DFT results

With PET-OMAD-S (machine-learned potential), we obtain for Mo3 Nb2 Ti1 (No. 123) an E_f of -0.09 eV atom⁻¹.
Calculations on AlBN2 (P-4m2) (at 10 GPa) with TASK yield a calculated minimum vertical band gap of 4.230 eV.
Calculations on C1 Ge1 Nb1 Zr1 (No. 187) with rev-vdW-DF2 yield an average volume per atom of 15.3 A^3/atom.
With DFT (r2SCAN), we obtain for Cd1 In1 La2 (No. 123) an average volume per atom of 30.8 A^3/atom.
With PET-MAD-S 1.6 (machine-learned potential), we obtain for Au1 P2 (No. 14) a G_VRH of 36.53 GPa, an isotropic Young's modulus in the Voigt–Reuss–Hill (VRH) scheme of 95.46 GPa, a Poisson's ratio from the Hill-averaged bulk and shear moduli of 0.307, a longitudinal wave speed cL in a polycrystal of 4.179 km/s, a polycrystalline transverse sound velocity of 2.206 km/s and an elastic Debye temperature θD of 274.7 K.
With DFT (PBEsol), we obtain for Pt3S2 (R32) a calculated energy gap of 0.00 eV.
With Stillinger-Weber (force field), we obtain for Zn4Hg2Se2TeS3 (C2) a bulk modulus of 72 GPa.
With DFT (r2SCAN), we obtain for Au1 Hf2 W1 (No. 65) an average volume per atom of 18.8 A^3/atom.
With rVV10, we obtain for Hf1 Se2 Te2 V1 (No. 10) (in the HfZrSe2Te2 lattice) (remark: without LO-TO splitting) a highest optical phonon frequency at Γ of 202 cm-1.
Calculations on Cu1 Ni1 Sb1 (No. 129) (in the RhNiSb lattice) with DFT (PBEsol) yield a ρ(300 K) of 17.4 micro-ohm cm.
Calculations on Ge8 Pb3 Si5 (No. 160) with DFT (PBEsol) yield a bulk modulus of 58 GPa.
With r2SCAN+D3(BJ)-ATM, we obtain for Bi2Si2O7 (C2/m) a directionally averaged hole effective mass (harmonic mean) of 0.940 mₑ.